Calculations on H at an interstitial site in amorphous In-Sn oxide (In:Sn = 1:1 at. ratio) (mean over sites) with r²SCAN (remark: a learned potential made the glass; probably too shallow; leaves out levels buried in the valence band, so may be too shallow) yield an occupied Kohn-Sham level of H relative to the CBM, charge state -1 of -0.88 eV.